Crystal, Symmetry, Method, Lightness in the CIE L*a*b* color space, a*, CIELAB yellow-blue coordinate b*, C*ab
Au2Ge2Bi, I4/mmm, r2SCAN meta-GGA, 90, -2, 1, 3
Sr₂CuGa₃Al₄, P4̄m2, r2SCAN meta-GGA, 79, 2, -2, 2
Sc5SiO5, C2/m, r2SCAN meta-GGA, 55, 2, -7, 7
Mg3Ga2Al3, P63/mmc, r2SCAN meta-GGA, 91, -1, -1, 1
DyPdGa, Pnma, r2SCAN meta-GGA, 78, 4, 11, 12
FeNi₃, Pmmn, r2SCAN meta-GGA, 87, -3, 2, 4
CaGaSi, P6̄m2, r2SCAN meta-GGA, 66, -5, -16, 17
La2Au7Al3, P2/m, r2SCAN meta-GGA, 79, -2, 13, 13
Cs₃Au₂Br₇, I4/mmm, r²SCAN+rVV10, 37, 13, -5, 14
Sc₂Au₂Zn₁₅, R3̄m, r2SCAN meta-GGA, 79, 1, -3, 3
Ca₂AuGe₂, C2/m, r2SCAN meta-GGA, 72, 1, -5, 5
Y₂PtSi₂, P4/mbm, r2SCAN meta-GGA, 76, 2, 0.00, 2